compound & space group & functional & result \\
\hline
Ag2In2SeS3 & C2 & r2SCAN+rVV10 & mean Bader charge (Ag) 0.40 e; mean Bader charge (In) 1.29 e; mean Bader charge (Se) -0.74 e; mean Bader charge (S) -0.88 e \\
YPdAg2 & I4/mmm & r2SCAN & mean Bader charge (Y) 1.70 e; mean Bader charge (Pd) -0.90 e; mean Bader charge (Ag) -0.40 e \\
La3Au2As4 & C2/m & r2SCAN+rVV10 & mean Bader charge (La) 1.65 e; mean Bader charge (Au) -0.43 e; mean Bader charge (As) -1.02 e \\
cadmium beryllium oxide (CdBeO2) & I-42d & r2SCAN & mean Bader charge (Cd) 1.20 e; mean Bader charge (Be) 1.76 e; mean Bader charge (O) -1.48 e \\
strontium scandium hafnium arsenide (Sr3ScHf2As6) & C2/m & r2SCAN+rVV10 & mean Bader charge (Sr) 1.39 e; mean Bader charge (Sc) 1.69 e; mean Bader charge (Hf) 1.88 e; mean Bader charge (As) -1.60 e \\
thallium palladium chloride (Tl4Pd3Cl10) & I-42d & r2SCAN+rVV10 & mean Bader charge (Tl) 0.77 e; mean Bader charge (Pd) 0.67 e; mean Bader charge (Cl) -0.51 e \\
intermetallic Sr2PtIn & Amm2 & r2SCAN & mean Bader charge (Sr) 1.31 e; mean Bader charge (Pt) -1.80 e; mean Bader charge (In) -0.83 e \\
Ba4Ru3PoO12 & C2/m & r2SCAN & mean Bader charge (Ba) 1.62 e; mean Bader charge (Ru) 1.73 e; mean Bader charge (Po) 2.48 e; mean Bader charge (O) -1.18 e \\
MgZn(SO4)2 & P21/c & r2SCAN & mean Bader charge (Mg) 1.79 e; mean Bader charge (Zn) 1.49 e; mean Bader charge (S) 4.12 e; mean Bader charge (O) -1.44 e \\
intermetallic FeNi2 & Pnma & r2SCAN & mean Bader charge (Fe) 0.45 e; mean Bader charge (Ni) -0.22 e \\
Gd5Sn3O & I4/mcm & r2SCAN & mean Bader charge (Gd) 1.39 e; mean Bader charge (Sn) -1.84 e; mean Bader charge (O) -1.42 e \\
As2SeS2 & P21/c & r2SCAN+rVV10 & mean Bader charge (As) 0.75 e; mean Bader charge (Se) -0.37 e; mean Bader charge (S) -0.56 e \\
intermetallic ZrVPt6 & P4/mmm & r2SCAN & mean Bader charge (Zr) 1.95 e; mean Bader charge (V) 1.41 e; mean Bader charge (Pt) -0.56 e \\
CsNaU2O7 & P4/mmm & r2SCAN & mean Bader charge (Cs) 0.91 e; mean Bader charge (Na) 0.91 e; mean Bader charge (U) 3.01 e; mean Bader charge (O) -1.12 e \\
bismuth indium tin bromide (BiInSn2Br8) & P-1 & r2SCAN+rVV10 & mean Bader charge (Bi) 1.53 e; mean Bader charge (In) 0.76 e; mean Bader charge (Sn) 1.21 e; mean Bader charge (Br) -0.59 e \\
CuHAsO4·H2O & P-1 & r2SCAN+U+rVV10 & mean Bader charge (Cu) 1.33 e; mean Bader charge (H) 0.65 e; mean Bader charge (As) 2.84 e; mean Bader charge (O) -1.22 e \\